We ran optPBE-vdW on tetragonal Hf4Ru [I4/m] and found that its enthalpy of formation is -0.29 eV atom⁻¹. We ran r²SCAN on Ta3Mo3Sb2 [R32] (on the lattice of V3Mo3Sb2) and found that its electrical resistivity at 300 K is 18.3 uOhm cm. When tetragonal MgSeO4 [I-4] is calculated with revTPSS, the enthalpy of formation is -1.37 eV atom⁻¹. In experiments on MgSeO4 (phase not stated), the formation enthalpy is -968.04 kJ/mol (298 K). When rhombohedral MgHf2C [R3m] is calculated with r²SCAN, the enthalpy of formation is -0.55 eV atom⁻¹. We ran HSE06 on tetragonal ScAlN2 [P4/mmm] (at 4.5 GPa) and found that its a-axis lattice constant is 3.025 angstrom, its c-axis lattice parameter is 4.286 angstrom, its crystal density is 4.232 g/cm^3, its mean nearest-neighbour distance is 2.139 angstrom, its shortest Sc–neighbor distance in the first coordination shell is 2.139 angstrom and its largest Sc–ligand distance in the first coordination shell is 2.143 angstrom. We ran LDA on orthorhombic SnSi2 [Imma] and found that its calculated VBM–CBM gap is 0.00 eV. When orthorhombic InGa2BAs4 [Pmm2] is calculated with PBEsol, the minimum optical phonon frequency ω_min at the Γ point (imaginary modes negative) is 46.91 1/cm. We ran GAM on trigonal Mg2Cd4SeTe5 [P3m1] and found that its hole effective mass (harmonic mean over directions) is 0.226 mₑ, its shear modulus (VRH average) is 13.25 GPa, its Hill Young's modulus E_H is 34.77 GPa, its elastic stiffness coefficient c11 is 51.51 GPa and its elastic stiffness coefficient c12 is 21.99 GPa.